hybrid DFT (HSE06) gives Mn2As (space group P4/nmm, no. 129) ([100] axis strained uniaxially by +2%) a near-Fermi-level density of states (DOS, window half-width ≈ 0.2 eV) of 0.195 states/eV per atom, a spin polarization near EF of -17.50 %, a maximum atom-resolved spin moment of 4.452 μ_B, a total energy per atom referenced to zero strain of 2.366 meV per atom and a stress along the uniaxial loading direction (positive for tension) of 2.054 GPa. Experimentally, unstrained Mn2As (P4/nmm) has an ordered moment of 3.7 μB (for Mn, site I, neutron diffraction). BLYP gives NiFe3 (space group Pmmm, no. 47) a net spin moment of 2.0 μB/atom. hybrid DFT (HSE06) predicts that TaVAu10 (space group Imm2, no. 44) (remark: not the ground state) has a net spin moment of 0.2 μB/atom. CHGNet 0.3.0 (machine-learned potential) predicts that MgHg4S4Se (space group R3m) (remark: without LO-TO splitting) has a highest optical phonon frequency at Γ of 303 cm^-1. MACE-MPA-0 (machine-learned potential) predicts that TiPtHg (space group P4/nmm, no. 129) (+3.6% [100]/[001] shear strain) has a total energy per atom referenced to zero strain of 2.923 meV per atom and a shear stress of 1.424 GPa. hybrid DFT (HSE06) gives In6AsPS4 (space group C2/m) a near-Fermi-level density of states (DOS, window half-width ≈ 0.4 eV) of 0.158 states/eV per atom. optB88-vdW gives Ta2PdSi2 (space group Immm, no. 71) a near-Fermi-level density of states (DOS, window half-width ≈ 0.4 eV) of 0.314 states/eV per atom. DFT-PBEsol gives SrNiSn2Ge (space group I4mm, no. 107) a resistivity ρ at 300 K of 22 μΩ·cm. DFT (r2SCAN) gives MgCdHgS3 (space group Cm) a directionally averaged hole effective mass (harmonic mean) of 0.428 m_e. AM05 gives InGaB2As4 (space group Amm2) (on the lattice of InGaB2P4) a near-Fermi-level density of states (DOS, window half-width ≈ 0.2 eV) of 0.043 states/eV per atom. TPSS predicts that B2NP (space group R3m) (+4.5% biaxial strain in the (10-10) plane, other dimensions held) (remark: doubtful: the gap is so narrow that the bands may be crossed or inverted) has a theoretical band-gap energy of 0.0 eV. hybrid DFT (HSE06) gives Ce2N2Se (space group P-3m1, no. 164) (under biaxial strain of -1% in the (0001) plane) an atomic volume of 18 Å³/atom. MS2 predicts that Zr2SiSb3 (space group P-4m2, no. 115) has a near-Fermi-level density of states (DOS, window half-width ≈ 0.2 eV) of 0.301 states/eV per atom. DFT (r2SCAN) gives AgIn4Sb (space group C2/m) (remark: doubtful: it includes the strain energy of another functional's geometry) a formation energy per atom of 0.1 eV/atom. HSEsol gives MoNi2 (space group Fd-3m, no. 227) (in the unit cell of NbNi2) a theoretical band-gap energy of 0.0 eV. PET-OMat-S (machine-learned potential) gives Ti2PtAl3 (space group P3m1) an atomic volume of 16 Å³/atom. PBEsol+DMFT gives Rh6ZnGaSn4 (space group P6/mmm, no. 191) (in the unit cell of Co6ZnGaSn4) a maximum long-time d-shell magnetic moment in the paramagnetic phase of 0.083 μ_B, a max. d-shell μ_inst of 1.134 μ_B and a mass enhancement m*/m of 1.102. r²SCAN+D4 gives Sr2Ag2AsPO8 (space group Amm2) a theoretical band-gap energy of 2.2 eV. DFT-PBEsol gives Nb2W3Co4 (space group P-3m1, no. 164) (remark: doubtful: this method may have relaxed the cell to another structure than the given one) a lowest q = 0 optical phonon frequency ν_opt (minus sign if imaginary) of 57.81 cm^-1. MGGAC gives Mn5CoPt2 (space group I4/mmm, no. 139) a near-Fermi-level density of states (DOS, window half-width ≈ 0.4 eV) of 0.642 states/eV per atom, a spin polarization near EF of -19.09 % and a maximum atom-resolved spin moment of 3.608 μ_B. DFT-PBEsol gives RbKAuAs (space group P2_1/m, no. 11) ((010)-plane biaxial strain: -2.25%, cell clamped out of plane) (remark: without LO-TO splitting) a highest optical phonon frequency at Γ of 220 cm^-1. DFT-PBEsol predicts that Mg4Cd2TeSe5 (space group P1, no. 1) (uniaxial [001] strain of +2%, laterally clamped) has a static dielectric constant of 9. HSE12s gives ScGa3Se4Te2 (space group C2) a near-Fermi-level density of states (DOS, window half-width ≈ 0.4 eV) of 0.199 states/eV per atom. AFQMC predicts that Se3S (space group P1, no. 1) has an atomization energy per atom of 2.647 eV/atom. HSE12s predicts that Al5PBi2Sb2 (space group R3m, no. 160) has a theoretical band-gap energy of 0.4 eV. SCAN+rVV10 gives MnAu2Ga (space group Fm-3m) (+1.2% uniaxial strain along [110]) a near-Fermi-level density of states (DOS, window half-width ≈ 0.2 eV) of 0.356 states/eV per atom, a mean Fermi speed of 9.520 10⁵ m/s, a spin polarization near EF of -20.30 % and a maximum atom-resolved spin moment of 4.123 μ_B. DFT-PBEsol predicts that ordered Zn0.5Cd0.5Se (space group P3m1, no. 156) (superlattice, 1/1 stacking) (remark: doubtful: two programs disagree under PBEsol) has a κL along the c axis at 300 K of 5.716 W/mK. AM05 predicts that Sc2SbS (space group R-3m, no. 166) has a near-Fermi-level density of states (DOS, window half-width ≈ 0.2 eV) of 0.479 states/eV per atom and a mean Fermi speed of 4.694 10⁵ m/s. DFT (r2SCAN) predicts that ordered Zn0.25Hg0.75Te (space group R3m, no. 160) has an atomic volume of 34 Å³/atom. v2-sregTM predicts that RbPtO6Cl (space group P312, no. 149) ([0001] axis strained uniaxially by -1%) has a theoretical band-gap energy of 1.9 eV. PET-OMat-S (machine-learned potential) gives HfRuGa5 (space group P4/mmm, no. 123) a compression modulus of 108 GPa. DFT (r2SCAN) predicts that CuAl3P2Te2 (space group P-4m2, no. 115) has a formation energy per atom of -0.5 eV/atom.